crystal; space group; system; method; typical distance from Ge to the nearest Ge [Å]; typical distance from Ge to the nearest W [Å]; typical distance from Ge to the nearest Si [Å]; typical distance from W to the nearest W [Å]; typical distance from W to the nearest Si [Å]; typical distance from Si to the nearest Si [Å]
WSi2; I4/mmm, tetragonal; randomly distributed Ge_Si substitutional defects, 3.2 defects per 100 lattice sites, i.e. 5% of the Si sublattice; DFT (PBEsol); 5.16; 2.63; 2.62; 3.20; 2.60; 2.59